DFT results

1. the reaction HCO* → CH* + O* on Mo(110): optB88-vdW//rev-vdW-DF2 (remark: the same calculation in rev-vdW-DF2 missed its lab check) intrinsic activation energy of the surface step, from the adsorbed reactant 0.27 eV